SrRuO<sub>3</sub> (#167), neutral oxygen vacancy defect, 30-atom supercell by r2SCAN meta-GGA (remark: doubtful) => DOS near E<sub>F</sub> (about ±0.4 eV) 0.297 states/eV per atom, spin polarization around the Fermi energy -70.08 %, M<sub>tot</sub> per cell 12 μ_B
Ti2ZnN (P63/mmc), S substituting for N, 1 in 8 by HSE06 hybrid DFT => DOS near E<sub>F</sub> (about ±0.4 eV) 0.395 states/eV per atom
IrAu2Zn5 (C2/m), neutral B interstitial, 32-atom cell by DFT (PBEsol) => DOS near E<sub>F</sub> (about ±0.4 eV) 0.280 states/eV per atom
cubic antiperovskite Fe<sub>3</sub>ZnC by r2SCAN meta-GGA => DOS near E<sub>F</sub> (about ±0.4 eV) 0.788 states/eV per atom, spin polarization around the Fermi energy -58.52 %, maximum spin magnetic moment on a single atom 2.387 μ_B
Sr<sub>2</sub>FeNiO<sub>6</sub> (#225) by r2SCAN meta-GGA => DOS near E<sub>F</sub> (about ±0.4 eV) 0.475 states/eV per atom, maximum spin magnetic moment on a single atom 2.900 μ_B
ZrRhZnIn (#216), substitutional tungsten impurity at the zirconium site, 1-in-8 replacement by r²SCAN+SOC => DOS near E<sub>F</sub> (about ±0.4 eV) 0.250 states/eV per atom
CsCl-type PdAl, substitutional cadmium impurity at the aluminum site, 1-in-16 replacement by DFT (PBEsol) => DOS near E<sub>F</sub> (about ±0.4 eV) 0.329 states/eV per atom
Nb<sub>6</sub>MnRh (#200) by HSE06 hybrid DFT => DOS near E<sub>F</sub> (about ±0.4 eV) 0.590 states/eV per atom